a-InGaZnO<sub>4</sub> obtained at a quenching rate of 270 K ps⁻¹, H atom (neighbours In at 1.85 Å (which has 4 O), Ga at 1.93 Å (4 O); nearest O at 2.53 and 2.58 Å) at an O vacancy holding one H (charge -1; as H on metal; the missing O was bonded to 2 In and 1 Ga; nearest metals Ga at 1.6 Å, In at 2.1 Å, In at 2.7 Å, Ga at 3.5 Å and Ga at 3.6 Å) by HSE06 on r2SCAN geometries (remark: such values missed their lab check, which had only other elements; a learned potential made the glass; it may ionize in a larger cell; metals trap two of the electrons, and in HSE06 such forms are almost never as stable as charge +1) → quadrupole coupling C_Q of ²H 0.052 MHz, field-gradient asymmetry η 0.27
cleavage of the Ge–Sn bond by aqueous OH⁻ in the GeF<sub>3</sub>-SnH<sub>3</sub> cluster model of GeSn, explicit solvation by 3 further H2O, 1 mol dm⁻³ etchant, by an associative mechanism by ωB97M-V/SMD//B3LYP-D4 (remark: this method missed its lab check) → Gibbs energy barrier at 25 °C (largest rise from the reactants or any minimum reached first) 103.9 kJ/mol, log10 of the Eyring rate per bond in s⁻¹ (25 °C, 1 mol/L of etchant) -5.4, log10 of the second-order Eyring rate constant per bond in L mol⁻¹ s⁻¹ (25 °C, dilute limit) 3.8
amorphous SiO2 with 4.1 OH per nm², Mo atom (in C8H18MoN2; bonded to 2 N, and to 2 O of the surface) of the adsorbed product of the step O-H* + O-Mo(NtBu)2(NMe2)* → (O)2Mo(NtBu)2* + HNMe2 (earlier: Mo(NtBu)2(NMe2)2 binds at O-H and loses NMe2 as HNMe2), coverage 0.69 per nm² by r2SCAN ΔSCF on r2SCAN+rVV10 geometries (remark: its lab check passed, but had no case like this; one small patch, and a learned potential made the glass; the surface is metastable, as it has a lower form; its calibration, in a metal, may not carry over; the product may have lower forms; less sure for a transition metal in a compound) → core-level Mo 3d5/2 binding energy (from the vacuum level of the adsorbate-free surface, calibrated to one measured line) 236.82 eV
zirconia (ZrO<sub>2</sub>) (Pca2<sub>1</sub>, orthorhombic), substitutional In impurity at the Zr site by r2SCAN with HSE06 band edges + a polaron self-interaction correction (remark: a charge may not be stable; this method missed its lab check on levels) → zero phonon line (electron capture at charge 0) 4.69 eV, relaxation energy (electron capture at charge 0) 1.07 eV, mean phonon energy (electron capture at charge 0) 53 meV, lower bound on the Huang Rhys factor (electron capture at charge 0) 20.2, classical barrier to nonradiative capture (electron capture at charge 0) 3.09 eV, emission width at 300 K (electron capture at charge 0) 0.64 eV
a free-standing (101) film of 5 cation layers cut from tetragonal (P42/nmc) Hf0.5Zr0.5O2, indexed on a 3.6 × 3.6 × 5.2 Å cell, Hf and Zr in alternate planes, with 1 × (O replaced by 2 Cl) on each face per 45 Å² cell by r2SCAN+rVV10 (remark: not checked against measurements) → mean bond length of O bound to 4 cations (at the surface) 2.20 Å, mean Bader charge of O bound to 4 cations (at the surface) -1.33 e
reaction Ti(N(CH3)2)4(g) + 2 SiHCl3(g) → TiSi2(s) + 4 CH3NCH2(g) + 6 HCl(g) by optB88-vdW//rev-vdW-DF2 (remark: this method missed its lab check, putting depositions too far uphill) → electronic reaction energy 10.04 eV, reaction free energy with each gas at 1 bar (200 °C) 4.66 eV, reaction free energy with each gas at 1 bar (300 °C) 3.68 eV, reaction free energy with each gas at 1 bar (400 °C) 2.70 eV
aqueous cleavage of the Si-Si bond of SiH(OH)-SiH2 in the ring SiH(OH)(SiH2)3 (a cluster model of amorphous silicon) by HF, explicit solvation by 3 further H2O, 1 mol dm⁻³ etchant, by an associative mechanism by ωB97M-V/SMD//B3LYP-D4 (remark: this method missed its lab check; in ωB97M-V/SMD it lies below a neighboring minimum, so is no barrier from that side) → Gibbs energy of the third transition state relative to the separated reactants (H transfer, 25 °C) 12.8 kJ/mol
gas-phase dissociative electron attachment e⁻ + AlBr3(PMe3) → AlBr2(PMe3) + Br⁻ by B2GP-PLYP-D3(BJ)//ωB97X-D3(BJ) (remark: not checked against measurements) → thermochemical threshold energy at 0 K 1.31 eV
ferroelectric Pca2_1 ZrO<sub>2</sub>(111) film sandwiched between N-terminated MoN(0001) electrodes under short-circuit conditions, sharp-interface monodomain model, 6 cation planes, MoN (NiAs prototype) strained to the film's in-plane cell, cubic fluorite reference for P by TASK on r2SCAN+rVV10 geometries (remark: the same calculation in r2SCAN+rVV10 missed its lab check; an electrode reconstructed; includes any change in the interface's bonding) → change in the electron barrier on polarization switching (pointing away from the electrode minus toward it) 0.34 eV
hydroxylated m-HfO<sub>2</sub>(-111) with 2.3 terminal and 2.3 bridging OH groups per nm², band of the antisymmetric C-H stretch of CH2 bonded to C and Zn (one mode per cell) at the reacting site after the step O-H* + ZnEt2 → O-ZnEt* + C2H6, computational cell 1.3 nm² in area by GGA-PBEsol (remark: such values missed their lab check in r2SCAN+rVV10; the product may have lower forms) → harmonic wavenumber 3008 cm-1
sodium–copper neutral-atom pair in isolation, lowest electronic state obtained, classical binary collision, repulsive part of the potential only, sodium on copper at rest, incident energy in the lab frame by scalar-relativistic r2SCAN (remark: not checked against measurements) → nuclear stopping cross section (at 136 eV) 144 eV Å², nuclear stopping cross section (at 409 eV) 254 eV Å², nuclear stopping cross section (at 1362 eV) 399 eV Å², nuclear stopping cross section (at 4085 eV) 550 eV Å²
HfO<sub>2</sub>:Al (6.25 cat%) in the monoclinic P21/c phase with compensating V_O on 1.56% of sites, film constrained in plane to the (001) net of the polar phase, biaxially strained by +3%, own lowest-energy orientation, alloy modeled by one Hf<sub>30</sub>Al<sub>2</sub>O<sub>63</sub> SQS by r2SCAN+rVV10 (remark: not checked against measurements) → calculated band gap (counting any defect levels) 4.56 eV
(0001) surface of fluorinated α-Al<sub>2</sub>O<sub>3</sub>, 15.3 F atoms/nm², ligand transfer F* + BCl3 → Cl* + BFCl2, which hands Cl to a top Al atom (originally bonded to 3 O and 3 F), periodic surface cell, 1.37 nm² in area by r2SCAN+rVV10 (remark: not checked against measurements; a surface atom is also pulled from its site; the product has a lower form) → reaction energy (from the separated reactants to the separated products) 2.26 eV, desorption energy of the gaseous product 0.47 eV
CH<sub>3</sub>C(C)CHC(CH<sub>3</sub>)CH<sub>2</sub>O/Ru(0001) by optB88-vdW//rev-vdW-DF2 (remark: the same calculation in rev-vdW-DF2 missed its lab check) → formation energy (against CH4(g), H2O(g) and H2(g)) 4.82 eV
diamond cubic silicon, complex of a substitutional Sn dopant and a monovacancy, μ<sub>tot</sub>(q = 0) = 2 μB, μ<sub>tot</sub>(q = -1) = 1 μB by r2SCAN meta-GGA (remark: it has rearranged away from the named sites; the spin is unsure; such values missed their lab check) → relaxation energy (charge 0, from the geometry of charge -1) 0.03 eV, Huang Rhys factor (charge 0, from the geometry of charge -1) 1.2, effective phonon energy (charge 0, along the 0/-1 configuration coordinate) 27 meV, relaxation energy (charge -1, from the geometry of charge 0) 0.03 eV, Huang Rhys factor (charge -1, from the geometry of charge 0) 1.2, effective phonon energy (charge -1, along the 0/-1 configuration coordinate) 28 meV
amorphous gallium zinc oxide (Ga:Zn = 1:5 in atomic ratio) with interstitial hydrogen by DD-PBE0 (remark: a learned potential made the glass; not checked against measurements) → standard deviation over samples of the transition level (+1/-1, between each charge's most stable site, counting only the hydride at -1) 0.17 eV
dissociation of gaseous WF<sub>3</sub>Cl⁺ into WF<sub>3</sub> and Cl⁺ by ωB97M-V//ωB97X-D3(BJ) (remark: not checked against measurements; a ground state's spin is unsure) → dissociation energy at 0 K 8.25 eV
GaN(0001) with OH and H<sub>2</sub>O coadsorbed in a 3:1 ratio and occupying all top-layer Ga sites, band of the O-H stretch of hydrogen-bonded OH2 bonded to Ga (the 2nd highest in wavenumber of 5 such; one mode per cell), computational cell 1.0 nm² in area by rev-vdW-DF2 (remark: the slab has an unscreened polarization field) → mean length of the stretching bonds 1.021 Å
gaseous TeI2 by PBE0-D3(BJ) → Te-I distance (centre to ligand) 2.681 Å, intrinsic atomic orbital charge on the central Te 0.21 e, Bader charge on the central Te 0.36 e
β-Si<sub>3</sub>N<sub>4</sub>(0001) termination carrying 6.0 OH + 6.0 NH per nm², surface O atom (bonded to Si, and to Hf of the adsorbate; accepting an H bond from N; level with the adsorbate-free surface's top heavy atom) beside intact adsorbed HfCl4, surface concentration Γ = 0.67 nm⁻² by r2SCAN+rVV10 (remark: the surface is metastable, as it has a lower form; a bond of the surface opens) → bond length O-Si 1.63 Å, bond length O-Hf (to the adsorbate) 1.96 Å, hydrogen-bond length from H to its acceptor (accepted from N) 1.87 Å
La<sub>2</sub>Te<sub>5</sub> (Cmcm, orthorhombic), crystal structure from r2SCAN, cell edges a, c, b in order of increasing length by r2SCAN + Boltzmann transport with a constant relaxation time (remark: this method missed its lab check on Hall coefficients for a constant mean free path; without dispersion, so weakly bound layers or chains may lie too far apart; the mean Hall coefficient's sign depends on the scattering that is assumed; may not be converged; so anisotropic that a polycrystal's value can lie far from the mean; numerically unsure, as it hardly conducts in one direction) → ordinary weak-field Hall coefficient at 295 K (negative if electron-like) (field along a) 1.58 ×10⁻¹⁰ m³/C, ordinary weak-field Hall coefficient at 295 K (negative if electron-like) (field along b) 0.966 ×10⁻¹⁰ m³/C, ordinary weak-field Hall coefficient at 295 K (negative if electron-like) (field along c) -5.72 ×10⁻¹⁰ m³/C, ordinary weak-field Hall coefficient at 295 K (negative if electron-like) (averaged over directions) -1.06 ×10⁻¹⁰ m³/C
gas-phase reaction TiCl3(NEt2) → TiHCl3 + EtN=CHMe by PBE0-D3(BJ) (remark: not checked against measurements; the saddle lies below the separated products) → activation enthalpy at 298 K (one step) 195.7 kJ/mol, activation entropy at 298 K and 1 bar (one step) -13 J/(mol K)
the gas-phase abstraction Ru(EtCp)2 + H → Ru(cyclo[C(CHCH3)CHCHCHCH])(EtCp) + H2 by PW6B95-D3(BJ)//ωB97X-D3(BJ) (remark: the same calculation in ωB97M-V missed its lab check on activation energies) → activation enthalpy at 298 K (from separated reactants, doublet path) 11.4 kJ/mol
reaction Al(acac)(CH3)2* → Al(acac)(CH3)* + CH3* on Al-terminated RuAl(100), acac: acetylacetonate by harmonic transition-state theory on rev-vdW-DF2 (remark: this method missed its lab check on barriers; no saddle, as the path falls straight to the products) → log10 of the forward rate constant in s⁻¹ (200 °C) 7.6, log10 of the forward rate constant in s⁻¹ (300 °C) 8.3, log10 of the forward rate constant in s⁻¹ (400 °C) 8.8, log10 of the backward rate constant in s⁻¹ (300 °C, per site at unit coverages) 7.8, log10 of the reaction probability per collision from the gas (300 °C) 0.0